Within rev-vdW-DF2//r2SCAN+rVV10, EtCOOH adsorbed on amorphous Al2O3 with 7.2 OH per nm² (coverage 0.90 per nm², intact) (remark: not checked against measurements; one small patch, and a learned potential made the glass; the surface is metastable, as it has a lower form) is found to have an adsorption energy (negative if bound) of -1.33 eV.

Within LAK on r2SCAN geometries, an O atom (bonded to 2 Ga and 1 Zn; 3.69 Å from the defect) at interstitial H (charge -1; as a hydroxyl; nearest metals Ga at 2.5 Å, In at 2.7 Å, Zn at 3.0 Å, In at 3.4 Å and In at 3.5 Å) in amorphous InGaZnO4 generated with a cooling rate of 270 K/ps (remark: such values missed their lab check; a learned potential made the glass; it may ionize in a larger cell; metals trap two of the electrons, and in HSE06 such forms are almost never as stable as charge +1) is found to have a quadrupole coupling C_Q of ¹⁷O of 4.31 MHz.

The removal of one surface atom as W(g) on initially bare W(110), after adsorbing 7.1 Cl per nm² (0.85 nm² cell) was studied in rev-vdW-DF2//r2SCAN+rVV10 (remark: not checked against measurements; an upper bound), where its removal energy (at the easiest site found, with any ligands taken from the surface) equals 9.35 eV.

polar orthorhombic (Pca21) Hf0.5Zr0.5O2 with Ca on 6.25% of the cation sites and W on 6.25% of the cation sites (stress-free, one quasi-random Hf14Zr14Ca2W2O64 cell, uniform polarization reversal with oxygen crossing the cation planes, through Pbcm) was studied in DFT-PBEsol (remark: the same calculation in r2SCAN+rVV10 missed its lab check; real films switch at far lower fields), where its intrinsic coercive field from the path's steepest slope (forward) equals 17.3 MV/cm and its intrinsic coercive field from the path's steepest slope (backward) equals 16.8 MV/cm.

Cu substituting for Ti in amorphous TiB2 (mean over sites) was studied in DFT (r2SCAN) (remark: not checked against measurements; a learned potential made the glass; some hops differ from the host atom's; sites were chosen for an easy hop of the host's atom), where its binding energy to a neighbouring Ti vacancy (positive if they attract) equals 0.02 eV and its activation energy of the vacancy hop relative to Ti's own (barrier difference less binding) equals -1.33 eV.

An O atom (bonded to 2 In and 2 Zn; 3.48 Å from the defect) at an O vacancy holding two H (charge 0; as two H on metals; the missing O was bonded to 1 Ga and 3 Zn; nearest metals Zn at 2.0 Å, Zn at 2.1 Å, Ga at 2.6 Å, Zn at 2.8 Å and Zn at 3.3 Å) in amorphous In-Ga-Zn oxide (In:Ga:Zn = 1:3:6) was studied in HSE06 on r2SCAN geometries (remark: such values missed their lab check; a learned potential made the glass), where its quadrupole coupling C_Q of ¹⁷O equals 2.18 MHz.

the F-43m SiGe host with carbon incorporated at 1.56% of the silicon lattice positions (3.7×10²⁰ cm⁻³) (ordered alloy, periodic array of neutral dopants, at the undoped r2SCAN lattice, no spin-orbit coupling) was studied in LAK on r2SCAN geometries (remark: not checked against measurements), where its shift of the valence band edge on doping (aligned at the host's cores) equals -0.002 eV, its spectral weight kept by the valence band edge equals 99 %, its share of the valence band edge on C equals 0.7 %, its shift of the conduction band edge on doping (aligned at the host's cores) equals -0.008 eV, its spectral weight kept by the conduction band edge equals 95 % and its share of the conduction band edge on C equals 2.0 %.

Within optB88-vdW//r2SCAN+rVV10, the reaction O-H* + Ru(tmm)(CO)3 → O-Ru(CO)3(tmm·H)* (Ru(tmm)(CO)3 = tricarbonyl(trimethylenemethane)ruthenium) at a full inhibitor layer of aniline (bound by aniline + OH* → C6H6N* + H2O; 2.3 per nm²) on hydroxylated ZrO2(-111) in the monoclinic phase, with 4.5 bridging OH/nm² (1.33 nm² cell) (remark: not checked against measurements; from a constrained structure, not a true saddle; the true top may be higher) is found to have a transition-state energy (relative to the separated reactants) of 0.71 eV, an activation barrier (from the adsorbed state) of 1.69 eV and a shift of the transition-state energy by the inhibitor (inhibited less uninhibited surface, each at its best site) of 0.58 eV.

tetragonal (P42/nmc) Hf0.5Zr0.5O2 with Ce on 37.5% of the cation sites (stress-free, one quasi-random Ce12Hf10Zr10O64 cell) was studied in DFT (LDA), where its shortest edge of the pseudocubic cell equals 5.157 Å, its middle edge of the pseudocubic cell equals 5.174 Å and its longest edge of the pseudocubic cell equals 5.175 Å.

Within optB88-vdW//rev-vdW-DF2, the reaction Si3H8* → SiH3SiH2SiH2* + H* on Si-terminated C54-TiSi2(111) precovered with 8.8 Si per nm² (1.36 nm² cell) (remark: the same calculation in rev-vdW-DF2 missed its lab check on clean surfaces' barriers) is found to have an activation barrier from the adsorbed reactant of 0.90 eV, a reverse activation barrier from the separately adsorbed products of 1.43 eV and an energy of the transition state relative to the gas-phase reactant of 0.28 eV.

Within scalar-relativistic CCSD(T), a neutral Sr atom interacting with a neutral Mo atom in vacuum (lowest electronic state found, relative to the separate atoms) (remark: not checked against measurements) is found to have an interaction energy (1.5 Å apart) of 23.35 eV, an interaction energy (1.6 Å apart) of 15.05 eV, an interaction energy (1.8 Å apart) of 6.355 eV, an interaction energy (2.6 Å apart) of 0.432 eV, an interaction energy (2.8 Å apart) of -0.081 eV and an interaction energy (3 Å apart) of -0.356 eV.

NH2⁻ formation from gaseous VO(NH2)3 by electron-induced ion-pair dissociation, leaving VO(NH2)2⁺ was studied in CCSD(T)//ωB97X-D3(BJ) (remark: not checked against measurements; some of this molecule's thresholds have a large triples correction), where its thermochemical threshold energy at 0 K equals 10.22 eV.

interstitial H atom in the vicinity of the a-HfO2/a-In3GaZn2O8 interface (0.1 Å into the amorphous HfO2 from interface 2, bonded to 1 O at charge +1, bonded to 1 Hf + 1 In at charge -1) was studied in DFT (r2SCAN) (remark: one site in one model; one charge is only metastable; its depth differs with its charge; the same calculation in HSE06 missed its lab check), where its transition level above valence band of amorphous In3GaZn2O8 (+1/-1) equals 2.42 eV.

The initial uptake of Mo(CO)6 with no inhibitor on bare cubic TaN(100), distorted versus amorphous SiO2 with 4.1 OH per nm² (precursor at 10 Pa) was studied in transition-state theory on optB88-vdW//r2SCAN+rVV10 (no better than guessing on published processes) (remark: r2SCAN+rVV10 missed its lab check on sticking probabilities; first steps on ideal surfaces, not a film's selectivity; one patch of a glass that a learned potential made; the slab has a lower form; this approach missed its lab check on selectivity; uptake on TaN(100) may be too high), where its log10 of the uptake rate on TaN(100) over that on SiO2 (150 °C) equals 7.1, its log10 of the uptake rate on TaN(100) over that on SiO2 (250 °C) equals 6.6 and its log10 of the uptake rate on TaN(100) over that on SiO2 (350 °C) equals 6.2.

HfO2, tetragonal, S.G. P42/nmc, N on 6.25% of anion sites, compensating O vacancies on 3.12% of O sites (stress-free, Hf32O58N4 cell) was studied in r2SCAN+rVV10 (remark: not checked against measurements; the tetragonal cell is distorted, and is tetragonal only on average), where its shortest edge of the pseudocubic cell equals 5.059 Å, its middle edge of the pseudocubic cell equals 5.078 Å and its longest edge of the pseudocubic cell equals 5.128 Å.

The S_O–H_i pair in low quartz (O2Si) (charge +1, C1 symmetry, local vibrational mode: the highest of 2, mainly a stretch of S-H) was studied in HSE06 at r2SCAN's lattice (remark: rough, as the stretch pulls hard on its neighbours), where its harmonic wavenumber equals 2478 cm-1.